Si:ZrO₂ (monoclinic P21/c, 12.5% cation substitution, adjacent cation planes ⊥ polar-phase a axis filled in sequence), Zr₂₈Si₄O₆₄ cell at its equilibrium lattice parameters; HSE06 on r²SCAN+rVV10 geometries (remark: not checked against measurements); ΔE relative to the polar Pca2_1 phase: -45.3 meV per formula unit
otherwise H-covered Si(110), band of the Si-H stretch of SiH bonded to Ge and two Si (one mode per cell) at the reacting site before the step Cl* + H* → HCl(g) (at two bonded surface atoms (Si-Cl and Ge-H)), 1.3 nm² cell; PBEsol; vibrational frequency in the harmonic approximation: 2093 cm⁻¹
bare (100)-oriented TiN surface, ordered monolayer of the phosphonic acid C4H11O3P (R-PO(OH)2 → RPO3* + H2, R = butyl), packing density 3.2 molecules/nm², 2 per supercell; rev-vdW-DF2; number of gauche defects in the tails: 0 per cell; average number of bonds formed with the substrate: 3 per molecule; average distance from the adsorbate's O to the surface Ti atoms it is bonded to: 2.02 angstrom
CoCp(CO)2 adsorbed on bare α-Al2O3(0001), not dissociated, surface concentration 0.73E14 cm-2; r²SCAN+rVV10 (remark: not checked against measurements); binding energy to the surface (negative if bound): -1.69 eV